Computed values

N on O's site near the interface of amorphous HfO2 on amorphous In3GaZn2O8, 0.5 Å into the amorphous HfO2 from interface 1, at a site bonded to 2 Hf + 1 In + 1 Zn by HSE (remark: one site in one model; includes a wider rearrangement of the stack; not converged with the cell's size; this method missed its lab check) → vertical charge transition level above the VBM of amorphous In<sub>3</sub>GaZn<sub>2</sub>O<sub>8</sub> (charge +5 → +4) 2.57 eV, Franck-Condon relaxation energy in charge state +4 after the vertical transition from +5 1.43 eV, vertical charge transition level above the VBM of amorphous In<sub>3</sub>GaZn<sub>2</sub>O<sub>8</sub> (charge +4 → +5) -0.16 eV, Franck-Condon relaxation energy in charge state +5 after the vertical transition from +4 1.30 eV, 1D configuration coordinate offset ΔQ, charge states +5/+4 3.8 amu^½ Å